Calculated properties

Calculations on ordered Cd0.2Hg0.8Se (space group Imm2, orthorhombic) with PBEsol yield a shear modulus (Hill average) of 14.48 GPa, a Young's modulus (Hill average) of 39.73 GPa, a Poisson's ratio (Hill average) of 0.372, a longitudinal speed of sound in a polycrystal of 3.067 km/s, a transverse speed of sound in a polycrystal of 1.387 km/s and an elastic Debye temperature of 151.8 K.